Task: estimate the optB86b-vdW on r2SCAN geometries result for Cd impurity in Os (osmium) in No. 194 (remark: the same calculation in r2SCAN missed its lab check on differences between solutes).
Answer: equilibrium vacancy-mechanism diffusion activation energy Q, measured from its lowest-energy site 5.77 eV

Q: What does PBEsol on r2SCAN geometries give for Na impurity in W (tungsten) in No. 223 (remark: the same calculation in r2SCAN missed its lab check on differences between solutes)?
A: The equilibrium vacancy-mechanism diffusion activation energy Q, measured from its lowest-energy site is 6.00 eV.

Task: estimate the r²SCAN result for dissolved K in Al in Fm-3m (remark: this method missed its lab check on differences between solutes).
Answer: equilibrium vacancy-mechanism diffusion activation energy Q, measured from its lowest-energy site 0.87 eV